DFT results

With DFT-PBEsol, we obtain for Cr3NaN (P-4m2) an atomic volume of 12.6 Å3/atom.
Calculations on shandite-type Pd3Pb2S2 with DFT (LDA) yield an atomic volume of 19.7 Å3/atom.
Calculations on SnSTe (P63mc) with r2SCAN+D3(BJ) yield an atomic volume of 26.3 Å3/atom.
Calculations on PdPtSn8 (C222) with LAK yield an atomic volume of 26.1 Å3/atom.